Computed values

CoCu7 in Fm-3m; r²SCAN (remark: not the ground state; doubtful; without LO-TO splitting); top zone-centre optical mode: 269 cm-1